Computed values

We ran rev-vdW-DF2 on pseudomorphic Nb on Pd(110) (remark: the same calculation in r2SCAN+rVV10 missed its lab check on wetting; the program warned about an electronic state) and found that its adsorption energy per atom of the first monolayer, free-atom reference (positive = exothermic) is 7.47 eV.

We ran ωB97M-V//r²SCAN+rVV10 on Mo(NMe2)4 adsorbed on hydroxylated monoclinic HfO2(-111), with 2.3 terminal OH and 2.3 bridging OH per nm² (coverage 0.76 per nm², intact) (remark: not checked against measurements; its spin isn't that in which it was relaxed; not fully relaxed) and found that its electronic adsorption energy ΔE_ads, exothermic negative is -2.08 eV.

We ran r²SCAN+rVV10 on perovskite-type SrSnO3 (biaxially strained (110) film, ε = 0%, Pnma structure, pseudocubic axes apc ≤ bpc) (remark: not checked against measurements; functionals give different space groups) and found that its lattice parameter along the a axis is 4.035 Å, its length of lattice vector b is 4.040 Å, its c-axis lattice constant is 4.037 Å, its V_cell/Z is 65.81 Å3 and its average cation–anion–cation bond angle between linked octahedra is 158.0 deg.

When Cu(iPr-amd) adsorbed on Al-terminated θ-CuAl2(001) (iPr-amd: N,N'-diisopropylacetamidinate) is calculated with rev-vdW-DF2, the ΔZPE of adsorption is 0.08 eV, the sum of net atomic Bader charges over the adsorbate is -1.28 e, the work function change upon adsorption at one adsorbate per 1.83 nm² is -0.62 eV and the top harmonic vibrational frequency of the adsorbed species is 3143 cm⁻¹.

We ran transition-state theory on optB88-vdW//r²SCAN+rVV10 on the reaction O-H* + InMe3 → O-InMe2* + CH4 (InMe3 = trimethylindium) at a full inhibitor layer of (dimethylamino)trimethylsilane (bound by SiMe3(NMe2) + H* → SiC3H9* + C2H7N; 2.8 per nm²), less one molecule per cell, on amorphous SiO2 film surface with an areal OH density of 4.1/nm² (surface cell area 1.45 nm², p = 10 Pa) (remark: not checked against measurements; one patch of a glass that a learned potential made; the slab has a lower form; with estimated vibrations) and found that its log10(net TOF / s⁻¹) at 150 °C, without competing reactions is -1.3, its log10(net TOF / s⁻¹) at 250 °C, without competing reactions is -1.5 and its log10(net TOF / s⁻¹) at 350 °C, without competing reactions is -1.5.

We ran LAK on r²SCAN geometries on an O atom (bonded to 2 In and 2 Ga; 3.81 Å from the defect) at interstitial H (charge -1; as a hydroxyl; nearest metals Ga at 2.4 Å, In at 2.5 Å, Ga at 2.6 Å, In at 2.6 Å and In at 2.7 Å) in indium gallium oxide (amorphous, 2 In per 1 Ga) (remark: such values missed their lab check; a learned potential made the glass; metals trap two of the electrons, and in HSE06 such forms are almost never as stable as charge +1; the sign means little, as η is near 1) and found that its ¹⁷O QCC (C_Q) is 3.01 MHz.

When an ordered monolayer of the sulfonic acid C8H18O3S (R-SO3H → RSO3* + H*, R = octyl, H* on a surface anion) on bare m-WO3(001) surface is calculated with optB88-vdW on rev-vdW-DF2 geometries (remark: not checked against measurements; a small difference, which magnifies errors; at one density or more, protons moved, so the layer isn't quite the equation's product), the energy change per molecule added on taking the packing density from 1.84 to 3.69 per nm² (negative if energy is released) is -2.3 eV.

We ran LAK on r²SCAN geometries on a Zn atom (neighbours O at 1.92, 2.07, 2.12 and 2.18 Å; H at 1.97 Å; nearest metal Ga at 3.19 Å; 1.97 Å from the defect) at interstitial H (charge 0; as H on metal; nearest metals Zn at 2.0 Å, Ga at 2.5 Å, Zn at 2.6 Å, Ga at 2.8 Å and Ga at 3.2 Å) in amorphous InGaZnO4 (remark: a learned potential made the glass; the structure isn't a minimum in HSE06; the isotropic part lacks core polarization; this form is never the stable one in HSE06) and found that its isotropic ⁶⁷Zn hyperfine coupling constant is -9.6 MHz, its ⁶⁷Zn HFC tensor principal value of least magnitude is -2.8 MHz, its principal ⁶⁷Zn hyperfine coupling constant of intermediate magnitude is -12.1 MHz and its ⁶⁷Zn HFC tensor principal value of greatest magnitude is -14.1 MHz.

We ran HSE on a C dangling bond (backed by three Si, a C adatom over a second-layer C) with N in place of the C near the interface of SiO2 on the polar faces of 4H-SiC (0.4 Å deep in amorphous SiO2 measured from interface 1, SiO2 on the (0001) Si face of 4H-SiC) (remark: one site in one model) and found that its net spin polarization N↑ − N↓ in charge state +2 is 0.00 μB, its closest-neighbor bond length of the N atom, to C, charge state +2 is 1.618 Å and its atomic charge of N in the intrinsic atomic orbital basis, charge state +2 is -0.62 e.

When rutile TiO2 with 1 La for Ti and 1 F for O in 16 formula units (lowest arrangement found, stress-free, space group Cm, the ideal rutile cell's axes a ≤ b) is calculated with PBEsol on r²SCAN+rVV10 geometries (remark: this method missed its lab check; the rutile cell is partly reconstructed; the rutile cell can't hold a distortion that may lower it), the ε∞,aa is 6.62, the ion-clamped dielectric constant along b is 6.70 and the ε∞ along c is 7.78.

We ran GGA-PBEsol on perovskite SrZrO3 ((111) film at +2% biaxial strain, space group P21/c) (remark: not checked against measurements) and found that its lowest Γ-point optical phonon frequency (20-atom cell, no LO-TO splitting) is 90 cm⁻¹ and its highest optic-mode wavenumber at the Brillouin-zone centre (cell of 20 atoms, LO–TO splitting omitted) is 754 cm⁻¹.

When the aqueous cleavage of the Si-H bond of SiH(SiH3)2-H (a cluster model of silicon) by NH3 (3 further explicit waters, etchant at 1 mol/L, direct path with no adduct) is calculated with ωB97M-V/SMD//B3LYP-D4 (remark: this method missed its lab check), the ΔG(separated reactants → reactant complex) at 25 °C is 28.9 kJ/mol, the free energy at 25 °C of the bond-cleaved intermediate with a new group on the centre, relative to the isolated reactants is 155.5 kJ/mol and the relative free energy of the product complex (PC) at 25 °C, with the sum of the isolated reactants set to zero is 19.1 kJ/mol.

When the Zn interstitial (Zn_{i}) in diamond cubic elemental silicon (defect charge +1, spin magnetic moment 1 μB) is calculated with PBEsol (partly with r²SCAN force constants) + T-matrix (remark: not checked against measurements; leaves out scattering by the defect's spin or reorientation), the resonance frequency for phonon scattering is 2.4 THz.

We ran HSE on N-vacancy defect near the interface between Si3N4 and Si(111) (distance to interface 2 = 3.6 Å, in a-Si3N4, Si coordination number 3) (remark: one site in one model; one charge is only metastable; the glass itself may hold the carrier; includes a wider rearrangement of the stack; its rebonding leaves an atom further out short of a bond; not converged with the cell's size; this method missed its lab check) and found that its ε(+3/+1) − E_VBM, Si is -0.14 eV, its EC − Et (+3/+1, Si) is 1.27 eV, its +3/+1 trap level above the valence band edge of amorphous Si3N4 is 1.19 eV, its trap depth below the conduction band of amorphous Si3N4, +3/+1 transition is 3.26 eV, its ε(+1/-1) − E_VBM, Si is 1.21 eV and its EC − Et (+1/-1, Si) is -0.09 eV.

We ran TASK on an O vacancy near the interface of HfO2/SiO2 on Si(110) (2.5 Å into the amorphous SiO2 from interface 1, the upper (110) face of Si against SiO2, at a site bonded to 2 Si) (remark: one site in one model; one charge is only metastable; not converged with the cell's size; the same calculation in HSE06 missed its lab check) and found that its ε(+2/0) − E_VBM, Si is -0.74 eV and its ε(+1/0) − E_VBM, Si is -2.32 eV.

When near-interfacial V_O in an amorphous Al2O3/In3GaZn2O8 bilayer, both layers amorphous (1.3 Å deep in a-In3GaZn2O8, measured from interface 1) is calculated with HISS (remark: one site in one model; one charge is only metastable; the glass itself may hold the carrier; a nearby site is lower; a lower state of another sort isn't counted; a lower structure may be missing; the same calculation in HSE06 missed its lab check), the +2/0 trap level above the valence band edge of amorphous In3GaZn2O8 is 3.33 eV.